HSE06+D3 gives HgInAlS4 (#82) a calculated band gap of 2.8 eV. r2SCAN+rVV10 gives RbLa3In2Te3 (#156) an enthalpy of formation of -1.4 eV per atom. r2SCAN+rVV10 predicts that Pt3Te7(0001) (#147) has a surface energy of 0.4 J m-2. DFT (r2SCAN) gives KPt3Ga4(103) (#123) a surface energy of 0.8 J m-2.